Calculated properties

Formula; Case; Theory; Remark; Result
the gas-phase ligand exchange WH2(O)F2 + BH3 → WH3(O)F + BH2F; -; transition-state theory with Eckart tunneling on ωB97M-V//ωB97X-D3(BJ); "not checked against measurements; in ωB97M-V at 300 °C it's limited by collisions, so only an upper bound; overstated, as the saddle lies below the reactants"; "decadic logarithm of the reaction rate constant in cm³ per molecule per second at 100 °C in the high-pressure limit -9.2; decadic logarithm of the reaction rate constant in cm³ per molecule per second at 200 °C in the high-pressure limit -9.2; decadic logarithm of the reaction rate constant in cm³ per molecule per second at 300 °C in the high-pressure limit -9.1; decadic logarithm of the reaction rate constant in cm³ per molecule per second at 400 °C in the high-pressure limit -9.1"
the gas-phase protolysis BH2CH3 + H2 → BH3 + CH4; -; transition-state theory with Eckart tunneling on ωB97M-V//ωB97X-D3(BJ); this method missed its lab check on rates; "decadic logarithm of the reaction rate constant in cm³ per molecule per second at 100 °C in the high-pressure limit -23.0; decadic logarithm of the reaction rate constant in cm³ per molecule per second at 200 °C in the high-pressure limit -20.9; decadic logarithm of the reaction rate constant in cm³ per molecule per second at 300 °C in the high-pressure limit -19.5; decadic logarithm of the reaction rate constant in cm³ per molecule per second at 400 °C in the high-pressure limit -18.4"
the gas-phase protolysis SiH3N(CH3)2 + CH3SH → SiH2(N(CH3)2)(SCH3) + H2; -; transition-state theory with Eckart tunneling on ωB97M-V//ωB97X-D3(BJ); this method missed its lab check on rates; "decadic logarithm of the reaction rate constant in cm³ per molecule per second at 100 °C in the high-pressure limit -37.3; decadic logarithm of the reaction rate constant in cm³ per molecule per second at 200 °C in the high-pressure limit -32.6; decadic logarithm of the reaction rate constant in cm³ per molecule per second at 300 °C in the high-pressure limit -29.5; decadic logarithm of the reaction rate constant in cm³ per molecule per second at 400 °C in the high-pressure limit -27.2"
the gas-phase protolysis Rh(CH3O)F5 + CH3OH → Rh(CH3O)2F4 + HF; -; transition-state theory with Eckart tunneling on PW6B95-D3(BJ)//ωB97X-D3(BJ); "the same calculation in ωB97M-V missed its lab check on rates; spin-contaminated; a ground state's spin is unsure; needs a change of spin, so may be far slower; another path, which needs no crossing of spins, may set the rate; overstated, as the saddle lies below the reactants"; "lg(k/cm³ molecule⁻¹ s⁻¹) for reaction on the quartet spin surface at 100 °C and p → ∞ -11.0; lg(k/cm³ molecule⁻¹ s⁻¹) for reaction on the quartet spin surface at 200 °C and p → ∞ -11.4; lg(k/cm³ molecule⁻¹ s⁻¹) for reaction on the quartet spin surface at 300 °C and p → ∞ -11.6; lg(k/cm³ molecule⁻¹ s⁻¹) for reaction on the quartet spin surface at 400 °C and p → ∞ -11.8"
gas-phase reaction AlH(CH3)2 + HBr → AlH(CH3)Br + CH4; -; transition-state theory with Eckart tunneling on PW6B95-D3(BJ)//ωB97X-D3(BJ); the same calculation in ωB97M-V missed its lab check on rates; "decadic logarithm of the reaction rate constant in cm³ per molecule per second at 100 °C in the high-pressure limit -13.0; decadic logarithm of the reaction rate constant in cm³ per molecule per second at 200 °C in the high-pressure limit -12.9; decadic logarithm of the reaction rate constant in cm³ per molecule per second at 300 °C in the high-pressure limit -12.9; decadic logarithm of the reaction rate constant in cm³ per molecule per second at 400 °C in the high-pressure limit -12.8"
gas-phase reaction Hf(CH3O)(MeCp)2(CH3) + Si(O)(OSiH3)2 → Hf(OSi(OSiH3)2(cyclo[C(CH3)CHCHCHCH]))(CH3O)(MeCp)(CH3); "second reactant: a molecular model of a silanone, which is an Si=O; surface modeled: silica"; transition-state theory with Eckart tunneling on PW6B95-D3(BJ)//ωB97X-D3(BJ); not checked against measurements; "decadic logarithm of the reaction rate constant in cm³ per molecule per second at 100 °C in the high-pressure limit -17.7; decadic logarithm of the reaction rate constant in cm³ per molecule per second at 200 °C in the high-pressure limit -17.4; decadic logarithm of the reaction rate constant in cm³ per molecule per second at 300 °C in the high-pressure limit -17.1; decadic logarithm of the reaction rate constant in cm³ per molecule per second at 400 °C in the high-pressure limit -16.9"
the gas-phase silylation PtCl2(CO)2 + Si2Cl6 → Pt(SiCl3)Cl(CO)2 + SiCl4; -; transition-state theory with Eckart tunneling on PBE0-D3(BJ)//ωB97X-D3(BJ); not checked against measurements; "decadic logarithm of the reaction rate constant in cm³ per molecule per second at 100 °C in the high-pressure limit -42.0; decadic logarithm of the reaction rate constant in cm³ per molecule per second at 200 °C in the high-pressure limit -36.5; decadic logarithm of the reaction rate constant in cm³ per molecule per second at 300 °C in the high-pressure limit -32.9; decadic logarithm of the reaction rate constant in cm³ per molecule per second at 400 °C in the high-pressure limit -30.3"
protolysis VOCl3 + CH3CH(CH3)OH → VO(CH3CH(CH3)O)Cl2 + HCl (gas phase); -; transition-state theory with Eckart tunneling on PW6B95-D3(BJ)//ωB97X-D3(BJ); the same calculation in ωB97M-V missed its lab check on rates; "decadic logarithm of the reaction rate constant in cm³ per molecule per second at 100 °C in the high-pressure limit -19.7; decadic logarithm of the reaction rate constant in cm³ per molecule per second at 200 °C in the high-pressure limit -18.8; decadic logarithm of the reaction rate constant in cm³ per molecule per second at 300 °C in the high-pressure limit -18.2; decadic logarithm of the reaction rate constant in cm³ per molecule per second at 400 °C in the high-pressure limit -17.7"
the gas-phase ligand exchange PtCl2(CO)2 + In(CH3)3 → Pt(CH3)Cl(CO)2 + In(CH3)2Cl; -; transition-state theory with Eckart tunneling on r²SCAN-D4//ωB97X-D3(BJ); not checked against measurements; "decadic logarithm of the reaction rate constant in cm³ per molecule per second at 100 °C in the high-pressure limit -19.2; decadic logarithm of the reaction rate constant in cm³ per molecule per second at 200 °C in the high-pressure limit -18.5; decadic logarithm of the reaction rate constant in cm³ per molecule per second at 300 °C in the high-pressure limit -18.0; decadic logarithm of the reaction rate constant in cm³ per molecule per second at 400 °C in the high-pressure limit -17.7"
the gas-phase ligand exchange InCl3 + SiH(CH3)3 → InHCl2 + SiCl(CH3)3; -; transition-state theory with Eckart tunneling on ωB97M-V//ωB97X-D3(BJ); not checked against measurements; "decadic logarithm of the reaction rate constant in cm³ per molecule per second at 100 °C in the high-pressure limit -21.4; decadic logarithm of the reaction rate constant in cm³ per molecule per second at 200 °C in the high-pressure limit -19.9; decadic logarithm of the reaction rate constant in cm³ per molecule per second at 300 °C in the high-pressure limit -19.0; decadic logarithm of the reaction rate constant in cm³ per molecule per second at 400 °C in the high-pressure limit -18.3"
exchange reaction MoF5(g) + SiCl4(g) → MoClF4(g) + SiCl3F(g); -; transition-state theory with Eckart tunneling on r²SCAN-D4//ωB97X-D3(BJ); not checked against measurements; "decadic logarithm of the reaction rate constant in cm³ per molecule per second at 100 °C in the high-pressure limit -19.4; decadic logarithm of the reaction rate constant in cm³ per molecule per second at 200 °C in the high-pressure limit -18.5; decadic logarithm of the reaction rate constant in cm³ per molecule per second at 300 °C in the high-pressure limit -17.9; decadic logarithm of the reaction rate constant in cm³ per molecule per second at 400 °C in the high-pressure limit -17.4"
gas-phase oxygen transfer Ru(CH3)Cp(CO) + N2O → RuO(CH3)Cp(CO) + N2; -; transition-state theory with Eckart tunneling on PW6B95-D3(BJ)//ωB97X-D3(BJ); "the same calculation in ωB97M-V missed its lab check on rates; spin-contaminated; needs a change of spin, so may be far slower; a far lower saddle may exist"; "decadic logarithm of the infinite-pressure rate coefficient in cm³ s⁻¹ molecule⁻¹ for the singlet route at 100 °C -21.5; decadic logarithm of the infinite-pressure rate coefficient in cm³ s⁻¹ molecule⁻¹ for the singlet route at 200 °C -19.9; decadic logarithm of the infinite-pressure rate coefficient in cm³ s⁻¹ molecule⁻¹ for the singlet route at 300 °C -18.8; decadic logarithm of the infinite-pressure rate coefficient in cm³ s⁻¹ molecule⁻¹ for the singlet route at 400 °C -18.1"
gas-phase abstraction Co(Me-amd)2 + H → Co(CH3NC(CH2)NCH3)(Me-amd) + H2; Me-amd: N,N'-dimethylacetamidinate; transition-state theory with Eckart tunneling on ωB97M-V//ωB97X-D3(BJ); not checked against measurements; "decadic logarithm of the reaction rate constant in cm³ per molecule per second at 100 °C in the high-pressure limit -15.3; decadic logarithm of the reaction rate constant in cm³ per molecule per second at 200 °C in the high-pressure limit -14.4; decadic logarithm of the reaction rate constant in cm³ per molecule per second at 300 °C in the high-pressure limit -13.8; decadic logarithm of the reaction rate constant in cm³ per molecule per second at 400 °C in the high-pressure limit -13.2"
the gas-phase protolysis MoF6 + CH3SH → Mo(CH3S)F5 + HF; -; transition-state theory with Eckart tunneling on CCSD(T)//ωB97X-D3(BJ); "the same calculation in ωB97M-V missed its lab check on rates; its basis overbinds saddles with such heavy atoms, so the barrier is probably too low"; "decadic logarithm of the reaction rate constant in cm³ per molecule per second at 100 °C in the high-pressure limit -23.3; decadic logarithm of the reaction rate constant in cm³ per molecule per second at 200 °C in the high-pressure limit -21.4; decadic logarithm of the reaction rate constant in cm³ per molecule per second at 300 °C in the high-pressure limit -20.1; decadic logarithm of the reaction rate constant in cm³ per molecule per second at 400 °C in the high-pressure limit -19.2"
gas-phase protolysis Pt(CH3)(NH2)2Cp + NH3 → Pt(NH2)3Cp + CH4; -; transition-state theory with Eckart tunneling on ωB97M-V//ωB97X-D3(BJ); this method missed its lab check on rates; "decadic logarithm of the reaction rate constant in cm³ per molecule per second at 100 °C in the high-pressure limit -37.7; decadic logarithm of the reaction rate constant in cm³ per molecule per second at 200 °C in the high-pressure limit -32.7; decadic logarithm of the reaction rate constant in cm³ per molecule per second at 300 °C in the high-pressure limit -29.4; decadic logarithm of the reaction rate constant in cm³ per molecule per second at 400 °C in the high-pressure limit -27.0"
formation of IrH(CH2CHCH2)(CH3)(CO)2 from Ir(CH2CHCH2)(CO)2 and CH4 by gas-phase oxidative addition; -; transition-state theory with Eckart tunneling on ωB97M-V//ωB97X-D3(BJ); "this method missed its lab check on rates; may be far slower at low pressure"; "decadic logarithm of the reaction rate constant in cm³ per molecule per second at 100 °C in the high-pressure limit -31.1; decadic logarithm of the reaction rate constant in cm³ per molecule per second at 200 °C in the high-pressure limit -27.3; decadic logarithm of the reaction rate constant in cm³ per molecule per second at 300 °C in the high-pressure limit -24.8; decadic logarithm of the reaction rate constant in cm³ per molecule per second at 400 °C in the high-pressure limit -22.9"